Calculations on AlSb7(PO4)8 (Cm) with G0W0 with spin-orbit coupling yield a calculated band-gap energy of 6.0 eV.
With r²SCAN+U, we obtain for KTh2V3O12 (C2/c) a calculated band-gap energy of 3.8 eV.
With HSE06, we obtain for MnCr2O8 (P-3) a calculated band-gap energy of 2.8 eV.
With DD-RSH-CAM with spin-orbit coupling, we obtain for monoclinic InGaO3 (C2/m) a calculated band-gap energy of 4.8 eV. Experiment gives InGaO3 (C2/m) a band gap of 3.3 eV (β-Ga2O3 type, approximate).